First-principles data

SnZn2GeN4 [Pmn21] by r²SCAN (remark: signs depend on the cell's orientation) => Pockels coefficient (r13) -1.08 pm/V, Pockels coefficient (r23) -0.80 pm/V, Pockels coefficient (r33) 0.65 pm/V, Pockels coefficient (r51) -0.64 pm/V, Pockels coefficient (r42) -0.40 pm/V
MnNaSi2O6 clinopyroxene by HSE => electronic permittivity 3.19, refractive index 1.78, birefringence 0.118, reflectance below the gap 0.079, electronic polarisability 10.7 Å³ per formula unit; vs experiment: refractive index 1.835 (namansilite (pyroxene), at 589 nm, greatest principal value, natural mineral)
claudetite I (arsenic trioxide) by r²SCAN+rVV10 => highest phonon frequency 857 cm-1, highest longitudinal phonon frequency at gamma 857 cm-1, mean phonon frequency 355 cm-1, Debye temperature of the mean phonon frequency 682 K, widest phonon gap 93 cm-1, zero point energy 66.1 meV/atom; vs experiment: As2O3 (phase not stated): Debye temperature 140 K (calorimetric)
tetragonal double perovskite GaSr2SbO6 by r²SCAN => specific heat at 300 K 0.441 J/(g K)
Li4UO5 [I4/m], holes by HSE06 with spin–orbit coupling => highest power factor over relaxation time (300 K) 17 ×10¹⁰ W/(m K² s), highest power factor over relaxation time (600 K) 30 ×10¹⁰ W/(m K² s), highest power factor over relaxation time (900 K) 36 ×10¹⁰ W/(m K² s)
Ti2FeBa4O10 [Cmce], T = 300 K by r²SCAN+U => frequency below which heat is carried (50%) 52 cm-1, frequency below which heat is carried (90%) 332 cm-1
Fe2CeSi2 [I4/mmm] by r²SCAN => percent change of axes for 1 percent of volume (a) 0.34, percent change of axes for 1 percent of volume (c) 0.33
Ni3O4 [Cmmm], T = 600 K by r²SCAN+U => median speed (heat carriers along the worst direction) 2.8 km/s, median lifetime (heat carriers along the worst direction) 8.5 ps
lead sulfide [Pnma] by r²SCAN and r²SCAN+rVV10 => highest polar longitudinal frequency 259 cm-1; vs experiment: PbS (rock salt, Fm-3m): zone-centre LO phonon 25.4 meV (4 K)
Na2CrF4 [P21/c] by r²SCAN+U and HSE06 => highest polar longitudinal frequency 554 cm-1
Sr2MgMoO6 [I4/m] by r²SCAN => strongest infrared line 308 cm-1, strongest infrared line's intensity 3334 km/mol, total infrared intensity 10673 km/mol, highest polar longitudinal frequency 768 cm-1
YHfSbO6 [P-31c], electrons by HSE06 with spin–orbit coupling => Seebeck coefficient at 600 K (doping 1e+18 per cm³) -537 μV/K, Seebeck coefficient at 600 K (doping 1e+19 per cm³) -342 μV/K, Seebeck coefficient at 600 K (doping 1e+20 per cm³) -177 μV/K, Seebeck coefficient at 600 K (doping 1e+21 per cm³) -115 μV/K
CaGeSiO5 [C2/c], T = 300 K by r²SCAN => frequency below which heat is carried in 100 nm grains (50%) 109 cm-1, frequency below which heat is carried in 100 nm grains (90%) 320 cm-1
ZrCu2TeSe2 [C2/m] by r²SCAN with spin–orbit coupling (remark: The undoped crystal's own electrons and holes change the coefficient by 10 μV/K or more up to 10¹⁸ per cm³ at 300 K, up to 10¹⁹ at 600 K and up to 10²⁰ at 900 K, and the second set's often at heavier doping and lower temperature too. Those values hang on the gap, and on giving electrons and holes the same relaxation time. r2SCAN usually makes a gap too narrow. HSE06 gives these bands a gap of 0.57 eV) => undoped carriers of each sign (300 K) 3.4e+17 per cm³, undoped carriers of each sign (600 K) 6.5e+18 per cm³, undoped carriers of each sign (900 K) 2.3e+19 per cm³
Cs2Se3 [Cmc21], T = 300 K by r²SCAN+rVV10 => frequency below which heat is carried (50%) 21 cm-1, frequency below which heat is carried (90%) 44 cm-1
CdCu2GeTe3S [Cm], negative charge carriers (e⁻) by r²SCAN with spin–orbit coupling (remark: The undoped crystal's own electrons and holes change the coefficient by 10 μV/K or more up to 10¹⁸ per cm³ at 300 K, up to 10¹⁹ at 600 K and up to 10¹⁹ at 900 K, and the second set's often at heavier doping and lower temperature too. Those values hang on the gap, and on giving electrons and holes the same relaxation time. r2SCAN usually makes a gap too narrow. HSE06 gives these bands a gap of 0.66 eV) => Seebeck coefficient at 900 K (doping 1e+18 per cm³) -62 μV/K, Seebeck coefficient at 900 K (doping 1e+19 per cm³) -116 μV/K, Seebeck coefficient at 900 K (doping 1e+20 per cm³) -152 μV/K, Seebeck coefficient at 900 K (doping 1e+21 per cm³) -63 μV/K